At the DFT-r2SCAN level, the Au3Sn2Bi2 (110) surface (space group C2/m) (t_film = 4.0 Å) (remark: doubtful) shows a density of states within about 0.2 eV of the Fermi level of 0.398 states/eV per atom.
According to HSE03, the MgZn4S3Te2 (11-20) surface (space group R3m) (t_film = 8.0 Å) has an electron affinity of 3.28 eV.
At the r²SCAN+SOC level, the Ti2In (010) surface (space group Cmcm) (t_film = 14.4 Å) (remark: doubtful: it includes the strain energy of another functional's geometry) shows a surface energy of 1.50 J/m2.
At the DFT-r2SCAN level, Sb substituting for Se in Mg2SeTe (space group P4/mmm) (12.5% Sb) shows a lattice constant a of 4.075 Å, a lattice constant c of 5.753 Å, a mean distance from the doped site to its 6 nearest neighbours of 2.978 Å and a change in volume per atom of 1.466 %.
According to TASK, Na_W (site 2 of 2) in gamma-WO3 (1 out of 8) has a net spin moment of the cell of 3 μB and a largest spin moment on one atom of 1.184 μB.
According to DFT-PBEsol, Ti4Nb3Pd (space group Pmmm) has a density of states within about 0.4 eV of the Fermi level of 1.402 states/eV per atom.
At the DFT-r2SCAN level, B_i[0] in Ti3Cu (space group Pm-3n) (periodic cell with 32 atoms) shows a largest shift of a host atom of 0.697 Å.
According to r²SCAN+SOC, the PtAg (110) surface (space group P4/nmm) (t_film = 7.9 Å) (remark: doubtful) has a density of states within about 0.2 eV of the Fermi level of 0.617 states/eV per atom.
At the MACE-MPA-0 (machine-learned potential) level, a neutral Sb vacancy (7-fold site) in La3HfSb5 (space group P63/mcm) (36-atom cell, from the pure elements) shows a defect formation energy of 2.12 eV.
According to SevenNet-0 (machine-learned potential), a neutral Sn-on-Se antisite in HfSnSe2Te2 (space group P-3m1) (24-atom cell, from the pure elements) (remark: doubtful: it includes the strain energy of another functional's geometry) has a defect formation energy of 0.87 eV.
At the DFT-PBEsol level, LaNdNi4Ge2Sb2 (space group Imma) shows an energy of formation of -0.76 eV/atom.
According to PET-OMat-S (machine-learned potential), Ca2FeRu3Si2P2 (space group C2) has a bulk modulus of 112 GPa.
According to PBEsol+D3(BJ), the BaSiTe3 (001) surface (space group P-1) (t_film = 7.9 Å) (remark: doubtful: it includes the strain energy of another functional's geometry) has a surface energy of 0.45 J/m2.
According to DFT-HSE06, InAl2NP2 (space group Imm2) has a mean electron mass of 0.19 m_e.
At the optB88-vdW level, the (100) surface of Ta4NbGe3 (space group I4/mcm) (10.1 Å film) shows a density of states within about 0.2 eV of the Fermi level of 0.796 states/eV per atom.
According to DFT-PBEsol, Ni7As2Te (space group I4/mmm) has a calculated band gap of 0.00 eV.